First-principles data

According to GGA-PBEsol, YNi3ZnAl (P2/m) (remark: without LO-TO splitting) has a highest-frequency Γ mode without LO–TO splitting of 393 cm⁻¹.
At the SevenNet-l3i5 (machine-learned potential) level, SrPbC4N4S4 (C2) (remark: without LO-TO splitting) shows a highest-frequency Γ mode without LO–TO splitting of 2049 cm⁻¹.
At the r²SCAN level, Ni3Sn4 (C2/m) (remark: without LO-TO splitting) shows a highest-frequency Γ mode without LO–TO splitting of 242 cm⁻¹.
At the HSE level, Pb5S2Se2Te (R3m) (uniaxially strained by -2% along [0001]) (remark: without LO-TO splitting) shows a highest-frequency Γ mode without LO–TO splitting of 223 cm⁻¹.
According to HSE06+D3(BJ), Zr2TiS3H3I3 (Cm) (at the lattice parameters of Zr2TiS3H3Br3) (remark: without LO-TO splitting) has a highest-frequency Γ mode without LO–TO splitting of 1384 cm⁻¹.
At the HSE level, VWSi2C4 (P3m1) (remark: without LO-TO splitting) shows a highest-frequency Γ mode without LO–TO splitting of 864 cm⁻¹.
According to AM05, BiTeF (P63mc) (remark: without LO-TO splitting) has a highest-frequency Γ mode without LO–TO splitting of 211 cm⁻¹.
At the DFT-LDA level, Zr2S (P6_3/mmc) (uniaxially strained by -1.5% along [0001]) (remark: without LO-TO splitting) shows a highest-frequency Γ mode without LO–TO splitting of 344 cm⁻¹.